First-principles data

r²SCAN+rVV10 gives I-4 Ni3P(110) on R-3 Y6WO12(10-11) (remark: this method failed a lab check: work of separation) a work of separation of 1.29 J/m^2.
r²SCAN+rVV10 gives orthorhombic BeO₂H₂ (101) with a tetragonal FePt (101) overlayer (remark: this method failed a lab check: work of separation) a work of separation of 0.831 J/m^2.